According to DFT-PBEsol, the (001) In<sub>2</sub>AuSb<sub>2</sub> surface (space group No. 13) (5.7 Å film) has a specific surface energy of 0.39 J/m². At the PET-OMat-S (machine-learned potential) level, the (0001) TaGeSi surface (space group No. 153) (8.9 Å film) shows a specific surface energy of 1.68 J/m².